Computed values

Crystal & Symmetry & Method & Bulk modulus K [GPa] \\
\hline
trigonal Ti3TaGa2N2 & P3m1 & MACE-MPA-0 (machine-learned potential) & 163 \\